When H substituting for O (site 1 of 3) in Sr2Zr3O8 (C2/m) (1 in 16) is calculated with vdW-DF2, the net spin magnetisation per cell is 0.976 Bohr magnetons and the largest single-site spin moment (m$_{max}$) is 0.274 Bohr magnetons. We ran PBEsol+U on a neutral vanadium vacancy in VInMg$_{2}$O$_{6}$ (R3, no. 146) (40-atom cell) and found that its net spin magnetisation per cell is 5 Bohr magnetons and its largest single-site spin moment (m$_{max}$) is 0.653 Bohr magnetons. When a neutral Ga vacancy (site 3 of 3) in Ga3Al5P8 (R3m) (48-atom cell) is calculated with PBEsol+SOC (remark: doubtful: the moment doesn't fit the electron count, so bands are partly filled on this k-mesh), the net spin magnetisation per cell is 0.750 Bohr magnetons, the largest single-site spin moment (m$_{max}$) is 0.220 Bohr magnetons and the largest orbital moment magnitude on any atom is 0.001 Bohr magnetons. We ran r²SCAN+D3(BJ) on P substituting for Se (site 3 of 3) in ZrSn2Se6 (P-3m1) (1 in 24) (remark: doubtful) and found that its net spin magnetisation per cell is 0.996 Bohr magnetons. When substitutional In on the Hf site in SnHfO$_{4}$ (I$\bar{4}$m2, no. 119) (1 in 5) is calculated with LAK, the net spin magnetisation per cell is 1 Bohr magnetons and the largest single-site spin moment (m$_{max}$) is 0.176 Bohr magnetons. When substitutional Cl on the F site (next to 1 Mg and 2 Mn) in MnMgF$_{4}$ (P2$_{1}$/c, no. 14) (1 in 24) is calculated with GGA-PBEsol, the net spin magnetisation per cell is 0.000 Bohr magnetons and the largest single-site spin moment (m$_{max}$) is 4.333 Bohr magnetons. We ran LDA on Zr substituting for Al (site 1 of 2) in SrAl4O7 (C2/c) (1 in 8) and found that its net spin magnetisation per cell is 0.945 Bohr magnetons. We ran r²SCAN on P at the O position (site 1 of 2) in Na5PuO6 (C2/m) (1 out of 18) and found that its net spin magnetisation per cell is 3.999 Bohr magnetons and its largest single-site spin moment (m$_{max}$) is 1.547 Bohr magnetons.